First-principles data

Mo2PtS6 (P-3m1) | hybrid DFT (HSE06) (remark: doubtful: it includes the strain energy of another functional's geometry) | ΔE_f -0.5 eV per atom
PbSr4O5 (C2/m, #12), cell parameters taken from BaSr4O5 | hybrid DFT (HSE06) | calculated band-gap energy 3.9 eV